Calculated properties

compound & space group & case & functional & result & experimental value \\
\hline
MgZnO2 & P3m1 & Al substituting for Zn (site 2 of 3), 1 in 9 & GGA-PBE & cell parameter a 3.297 Å; c 15.64 Å; mean dopant–neighbour distance over the 4 closest atoms 1.819 Å; volume change per atom -0.120 % & - \\
β-pearl ash & - & - & r²SCAN & cell parameter a 5.592 Å; cell length b 10.03 Å; c 6.750 Å; lattice angle β of the conventional cell 100.8 ° & - \\
ordered Sn₀.₂₅Si₀.₇₅ & P4̄m2, tetragonal & As-for-Si substitution (next to 2 Si and 2 Sn), 1 out of 24 & GGA-PBE & cell parameter a 4.075 Å; c 5.787 Å; mean dopant–neighbour distance over the 4 closest atoms 2.593 Å; volume change per atom 0.545 % & - \\
CaMg₄O₅ & R3̄m, rhombohedral & - & GGA-PBEsol & cell parameter a 3.058 Å; c 37.58 Å & - \\
GeGaSbTe₄ & R3m, rhombohedral & - & rev-vdW-DF2 & cell parameter a 4.176 Å; c 40.30 Å; crystallographic density D_x 6.340 g/cc; average nearest-neighbor distance ⟨d_NN⟩ 2.900 Å; average interlayer spacing 13.43 Å & - \\
monoclinic lanthanum disulfide & - & P-for-S substitution (next to 5 La), 1 out of 16 & GGA-PBEsol & cell parameter a 8.136 Å; cell length b 4.074 Å; c 8.052 Å; mean dopant–neighbour distance over the 5 closest atoms 2.934 Å; volume change per atom 0.200 % & - \\
ordered Ge₀.₇₅Si₀.₂₅ & P4̄m2, tetragonal & Ga-for-Ge substitution (next to 4 Ge), 1 out of 24 & GGA-PBE & cell parameter a 4.018 Å; c 5.695 Å; mean dopant–neighbour distance over the 4 closest atoms 2.467 Å; volume change per atom 0.051 % & - \\
silver(I) chloride & P6₃mc, hexagonal & - & GGA-PBEsol & cell parameter a 4.200 Å; c 6.685 Å; crystallographic density D_x 4.660 g/cc; average nearest-neighbor distance ⟨d_NN⟩ 2.545 Å; minimum nearest-neighbour distance 2.545 Å & AgCl (cerargyrite, Fm-3m): density = 5.56 g/cm³ (given as specific gravity) \\